First-principles data

Compound; Case; Method; Remark; ⁷¹Ga quadrupole coupling constant (C_Q) [MHz]
amorphous InGaZnO4 with a low mass density of 5.24 g cm⁻³; Ga atom (bonded to 4 O at 1.81 to 1.91 Å), defect-free, melt-quenched sample 2; r2SCAN with semicore states; "such values missed their lab check; a learned potential made the glass"; 23.0